{"compound": "CoSi", "space_group": "P2₁3", "system": "substrate-free layer, 0.66 nm thick, parallel to the (100) plane, 12 atomic layers, both faces Co/Si-terminated and cut 0.87 Å above the next Co/Si layer, with 5.2 H atoms/nm² adsorbed in an ordered layer on the top face, 300 K, current along the more conductive in-plane <100> axis", "method": "RPBE on rescaled r2SCAN geometries", "remark": "not checked against measurements; for the clean film: functionals differ widely on its moments; for the clean film: very sensitive to the Fermi level", "ratio to the clean film's ballistic conductance (along the same crystal direction)": 1.22}
{"compound": "InRhY", "space_group": "P6̄2m", "system": "r2SCAN structure", "method": "r2SCAN + Boltzmann transport with a constant mean free path", "remark": "not checked against measurements", "transverse orbital magnetoresistance Δρ/ρ (averaged over three axes, with field times mean free path at 100 T nm) [%]": 3.3, "transverse orbital magnetoresistance Δρ/ρ (averaged over three axes, with field times mean free path at 1000 T nm) [%]": 58, "longitudinal orbital magnetoresistance Δρ/ρ (averaged over three axes, with field times mean free path at 100 T nm) [%]": 2.1, "longitudinal orbital magnetoresistance Δρ/ρ (averaged over three axes, with field times mean free path at 1000 T nm) [%]": 31}
{"compound": "the aqueous reaction H2O + SiH(OH)2(GeH3) → SiH(OH)3 + GeH4", "system": "undissociated molecules at 1 mol/L in pure water, no explicit solvent", "method": "LC-ωPBE-D3(BJ)/SMD//B3LYP-D4", "remark": "checked against only a few measurements", "Gibbs energy of reaction at 25 °C [kJ/mol]": -104.4}
{"compound": "wurtzite AlN with 8.33% Zn and 8.33% Si on the cation sublattice", "system": "(0001) film at -1% biaxial strain, one quasi-random Al40Zn4Si4N48 cell, single domain", "method": "LDA", "remark": "not checked against measurements", "elastic constant C11 [GPa]": 404, "elastic constant C12 [GPa]": 157, "elastic constant C13 [GPa]": 115, "elastic constant C33 [GPa]": 399, "elastic constant C44 [GPa]": 106}
{"compound": "gas-phase NCO⁺ formation via e⁻ + Se(NCO)₂ → Se(NCO) + NCO⁺ + 2e⁻", "method": "PBE0-D3(BJ)//ωB97X-D3(BJ)", "remark": "not checked against measurements", "thermochemical threshold energy at 0 K [eV]": 14.20}
{"compound": "Si(100)-(2×1) with two H atoms per dimer, one at each end", "system": "N atom (in C6H19AlN3; bonded to H, 2 C and Al) of reacted Al(NMe2)3 (turned into C6H19AlN3 (with H from the slab, on Si)), coverage 0.85 per nm²", "method": "r2SCAN+rVV10", "remark": "other products may be lower", "bond length N-H [Å]": 1.02, "bond length N-C [Å]": 1.48, "bond length N-Al [Å]": 2.02, "height above the adsorbate-free surface's top heavy atom [Å]": 3.0}
{"compound": "gaseous SnH(NH2)3", "system": "name: triamidohydridotin", "method": "CCSD(T)//ωB97X-D3(BJ)", "remark": "not checked against measurements", "vertical ionization energy [eV]": 9.15, "adiabatic ionization energy [eV]": 8.51}
{"compound": "+2 charge state of the peroxide created when holes self-trap in amorphous Ga₂O₃", "system": "on atoms within a few Å of an O site at the top of the valence band, originally bonded to Ga at 1.81 Å, Ga at 1.90 Å, Ga at 1.94 Å", "method": "HSE06", "remark": "a learned potential made the glass; not checked against measurements, and a related check on crystals missed; one site in one model; includes a lasting rearrangement of the glass", "transition level below conduction band (+2/0) [eV]": 2.67, "transition level above valence band (+2/0) [eV]": 1.00}